Within r2SCAN, KGeON in Pca2_1 is found to have a bulk modulus of 82 GPa. CsCl-type MgRh in Pm-3m was studied in r2SCAN, where its interband ε2 (0.5 eV) equals 33, its interband ε2 (0.75 eV) equals 20, its interband ε2 (1 eV) equals 11, its interband ε2 (1.25 eV) equals 8.2, its interband ε2 (1.5 eV) equals 8.2 and its interband ε2 (2 eV) equals 9.6. Within r2SCAN+rVV10, C11H14BrNO3S in P-1 is found to have a mean Bader charge (C) of 0.11 e, a mean Bader charge (H) of 0.08 e, a mean Bader charge (O) of -1.33 e, a mean Bader charge (N) of -1.46 e, a mean Bader charge (S) of 3.17 e and a mean Bader charge (Br) of -0.08 e. BaHfBi2 in R-3m was studied in r2SCAN+rVV10, where its electrons per atom (filled shells, Ba 5p) equals 6.0, its band centre from the Fermi level (filled shells, Ba 5p) equals -14.00 eV, its electrons per atom (filled shells, Hf 5d) equals 2.7, its electrons per atom (filled shells, Bi 6s) equals 1.7, its band centre from the Fermi level (filled shells, Bi 6s) equals -10.73 eV and its electrons per atom (filled shells, Bi 6p) equals 4.2. Within HSE06, HgInAsSe in R3m is found to have a calculated least direct gap of 0.20 eV, a calculated band gap with spin-orbit coupling of 0.08 eV and a calculated least direct gap with spin-orbit coupling of 0.08 eV. Gd7YO12 in I2_12_12_1 was studied in r2SCAN, where its bulk modulus equals 143 GPa. Zr6Ni16Si7 in Fm-3m was studied in r2SCAN, where its volume equals 12.7 Å³/atom. Zr3Au4Ge4 in Pm was studied in r2SCAN, where its plasma frequency equals 1.01 eV, its rms Fermi velocity equals 2.10 ×10⁵ m/s, its resistivity times mean free path equals 116 ×10⁻¹⁶ Ω m², its lowest plasma frequency equals 0.90 eV, its highest plasma frequency equals 1.12 eV and its resistivity times mean free path along best axis equals 92.1 ×10⁻¹⁶ Ω m². Within r2SCAN+rVV10, NiHfSnS3 in Cmcm is found to have a mean Bader basin volume (Ni) of 11.5 Å³, a mean Bader basin volume (Hf) of 12.0 Å³, a mean Bader basin volume (Sn) of 23.4 Å³ and a mean Bader basin volume (S) of 23.3 Å³. Within r2SCAN, HfAg2Zn in Fm-3m is found to have a bulk modulus of 127 GPa. Within r2SCAN+rVV10, C7H10N2 in P2_1/c is found to have an elastic constant (C44) of 13.4 GPa, an elastic constant (C55) of 3.0 GPa, an elastic constant (C66) of 7.2 GPa, an elastic constant (C15) of 1.3 GPa, an elastic constant (C25) of -2.1 GPa and an elastic constant (C35) of -0.1 GPa. Within r2SCAN+rVV10, TlTeS3 in C2/m is found to have a calculated band gap of 0.54 eV. Within r2SCAN, Pt3Cu2Ga in Cmmm is found to have a mean Bader basin volume (Pt) of 17.4 Å³, a mean Bader basin volume (Cu) of 10.2 Å³ and a mean Bader basin volume (Ga) of 10.0 Å³. Zn2FeRh3O8 in R-3m was studied in r2SCAN+U, where its field gradient Vzz (Zn) equals 1.09 ×10²¹ V/m², its field gradient's asymmetry (Zn) equals 0.02, its quadrupole coupling size (Zn) equals 3.23 MHz, its highest NQR line (Zn) equals 0.969 MHz, its field gradient Vzz (Fe) equals 1.25 ×10²¹ V/m² and its field gradient's asymmetry (Fe) equals 0.02. Rb2CdZn2O4 in C2/m was studied in r2SCAN, where its hole mass (along b) equals 0.72 m_e. Within HSE06, Cs2Cu2HfSe4 in C222 is found to have a calculated least direct gap of 3.02 eV, a calculated band gap with spin-orbit coupling of 2.68 eV and a calculated least direct gap with spin-orbit coupling of 3.01 eV.